Calculated properties

Cd$_{2}$SnSiP$_{4}$ in I$\bar{4}$, point defect Rh$_{\mathrm{Sn}}$ by the study of a defect (r²SCAN, against HSE06's band edges) -> ΔH$_{f}$ of the defect at E$_{F}$ = E$_{VBM}$ + E$_{g}$/2 in its most favorable growth limit 2.62 eV, defect formation energy at mid-gap on the lowest-energy site under the most favorable growth conditions 2.62 eV
lithium strontium hafnium selenide (Li$_{2}$Sr$_{2}$HfSe$_{5}$) in C2/m, point defect H$_{\mathrm{i}}$ by the study of a defect (r²SCAN, against HSE06's band edges) -> ΔH$_{f}$ of the defect at E$_{F}$ = E$_{VBM}$ + E$_{g}$/2 in its most favorable growth limit 1.05 eV